{"formula": "K₄Cs₄TeSe₃", "sg": "I4mm", "xc": "HSE", "energy of mixing from CsKSe and CsKTe in the P4/nmm structure [meV/atom]": 6.238}
{"formula": "Mg3Rh2Zn4", "sg": "C2/m", "case": "(100) surface, 12.5 Å film", "xc": "HSE12s", "computed band gap [eV]": 0.00}
{"formula": "Cs2CaI4", "sg": "I4/mmm", "case": "(100) surface, 9.1 Å film", "xc": "HSE", "computed band gap [eV]": 4.34}
{"formula": "ZnPdNbTi", "sg": "P4mm", "case": "neutral Zn-on-Nb antisite, 32-site supercell, all Δμ = 0 relative to the elemental phases", "xc": "PET-OMAD-S (machine-learned potential)", "formation energy [eV]": -0.09}
{"formula": "Sn₄As₃S", "sg": "Cmmm", "xc": "HSE", "density of states within about 0.4 eV of the Fermi level [states/eV per atom]": 0.365}
{"formula": "SnI₂O₆F₂", "sg": "P2₁", "case": "2D sheet, layer count 1", "xc": "rVV10", "cleavage energy [J/m²]": 0.50}
{"formula": "CuCo₄Sc₅ (110)", "sg": "P4/mmm", "case": "film thickness 8.7 Å", "xc": "HSE12s", "work function [eV]": 3.48}
{"formula": "BiCs₂F₆", "sg": "Fm-3m", "xc": "SevenNet-0 (machine-learned potential)", "remark": "without LO-TO splitting", "highest zone-center phonon frequency [cm⁻¹]": 444}
{"formula": "Cu₃FeZr₄ (110)", "sg": "P4/mmm", "case": "film thickness 6.8 Å", "xc": "GGA-PBEsol", "density of states within about 0.2 eV of the Fermi level [states/eV per atom]": 1.027, "largest spin moment on one atom [μB]": 0.000}
{"formula": "PtAu2Zn", "sg": "P4mm", "case": "Al substituting for Zn, 1 in 8", "xc": "GGA-PBEsol", "density of states within about 0.4 eV of the Fermi level [states/eV per atom]": 0.309}
{"formula": "Al₂In₃P₂As₃", "sg": "Imm2", "case": "neutral As-on-Al antisite (next to 4 As), 30-site supercell, all Δμ = 0 relative to the elemental phases", "xc": "GGA-PBEsol", "formation energy [eV]": 2.15}
{"formula": "TaPt", "sg": "Cmcm", "case": "(110) surface, 8.1 Å film", "xc": "r²SCAN", "work function [eV]": 4.26}
{"formula": "AuTiHfN (001)", "sg": "Cmcm", "case": "film thickness 6.4 Å", "xc": "TM", "remark": "doubtful: it includes the strain energy of another functional's geometry", "surface energy [J/m²]": 2.10}
{"formula": "Hf₄S₅SeTe₂", "sg": "Pm", "case": "2D sheet, layer count 1", "xc": "rev-vdW-DF2", "density of states within about 0.2 eV of the Fermi level [states/eV per atom]": 0.183}
{"formula": "SnWO₄", "sg": "P2₁3", "case": "substitutional Al on the Sn site, 1 of 4 replaced", "xc": "r²SCAN", "substitution energy [eV]": -0.85}
{"formula": "Zn₃Ni₇", "sg": "C2/m", "case": "substitutional Al on the Ni site (site 2 of 4), doped with 14.3% aluminum", "xc": "HSE", "remark": "doubtful: the cell isn't fully relaxed", "density of states within about 0.4 eV of the Fermi level [states/eV per atom]": 0.309, "spin polarisation near the Fermi level [%]": -11.89, "net spin moment of the cell [μB]": 2.189, "largest spin moment on one atom [μB]": 0.917}